r²SCAN predicts that Y3Rh4P4 in Immm has a reflectance at 450 nm of 46 %, a reflectance at 550 nm of 47 %, a reflectance at 633 nm of 45 % and a reflectance at 650 nm of 46 %. r²SCAN gives Ni9Ge2S2 in I-4m2 a reflectance at 450 nm of 54 %, a reflectance at 550 nm of 64 %, a reflectance at 633 nm of 68 % and a reflectance at 650 nm of 68 %. r²SCAN predicts that Sr3Zn8Al3 in Immm has a reflectance at 450 nm of 68 %, a reflectance at 550 nm of 67 %, a reflectance at 633 nm of 68 % and a reflectance at 650 nm of 68 %. r²SCAN predicts that Cu3TeS2 in C2/m has a reflectance at 450 nm of 28 %, a reflectance at 550 nm of 39 %, a reflectance at 633 nm of 40 % and a reflectance at 650 nm of 40 %. r²SCAN predicts that Ag4Zn15Al in P4/mmm has a reflectance at 450 nm of 78 %, a reflectance at 550 nm of 85 %, a reflectance at 633 nm of 87 % and a reflectance at 650 nm of 88 %. r²SCAN gives La2Pd6Ge in C2/m a reflectance at 450 nm of 46 %, a reflectance at 550 nm of 47 %, a reflectance at 633 nm of 53 % and a reflectance at 650 nm of 54 %. r²SCAN gives Y3Ag5 in P-62m a reflectance at 450 nm of 53 %, a reflectance at 550 nm of 55 %, a reflectance at 633 nm of 53 % and a reflectance at 650 nm of 53 %. r²SCAN predicts that Yb5Au3 in I4/mcm has a reflectance at 450 nm of 62 %, a reflectance at 550 nm of 63 %, a reflectance at 633 nm of 62 % and a reflectance at 650 nm of 63 %.